First-principles data

Task: estimate the DFT-HSE06 result for Zn2SnSeS3 (space group Cm).
Answer: onset of the high-absorption region (α ≥ 10/μm) 3.436 eV, optical reflectivity at a wavelength of 589 nm 19.14 %, index of refraction at 589 nm 2.555, optical extinction coefficient at a wavelength of 589 nm 0.015, index of refraction at 193 nm 2.822 and optical extinction coefficient at a wavelength of 193 nm 1.779

Task: estimate the mBJ result for stannite copper cadmium germanium selenide.
Answer: onset of the high-absorption region (α ≥ 10/μm) 1.462 eV, optical reflectivity at a wavelength of 589 nm 23.91 %, index of refraction at 589 nm 2.631, optical extinction coefficient at a wavelength of 589 nm 0.804, index of refraction at 193 nm 2.180 and optical extinction coefficient at a wavelength of 193 nm 1.699

Q: What does DFT-HSE06 give for Rb10CuAuO4Te2 (space group I4/mmm)?
A: The onset of the high-absorption region (α ≥ 10/μm) is 3.846 eV, the optical reflectivity at a wavelength of 589 nm is 8.948 %, the index of refraction at 589 nm is 1.854, the optical extinction coefficient at a wavelength of 589 nm is 0.000, the index of refraction at 193 nm is 1.912 and the optical extinction coefficient at a wavelength of 193 nm is 1.060.

Task: estimate the GW (G0W0@PBE) result for Zn4STeSe2 (space group Pm).
Answer: onset of the high-absorption region (α ≥ 10/μm) 3.572 eV, optical reflectivity at a wavelength of 589 nm 22.47 %, index of refraction at 589 nm 2.803, optical extinction coefficient at a wavelength of 589 nm 0.027, index of refraction at 193 nm 2.924 and optical extinction coefficient at a wavelength of 193 nm 2.658